Task: estimate the LAK on r²SCAN geometries result for an O atom (bonded to 1 In and 2 Ga; 3.08 Å from the defect) at an O vacancy (charge 0; the missing O was bonded to 1 Ga and 2 Zn; nearest metals Ga at 1.4 Å, Zn at 1.8 Å, Zn at 1.9 Å, Ga at 2.9 Å and Ga at 3.0 Å) in a-InGaZnO4 model prepared by cooling at 3 K/ps (remark: such values missed their lab check; a learned potential made the glass).
Answer: quadrupole coupling C_Q of ¹⁷O 5.39 MHz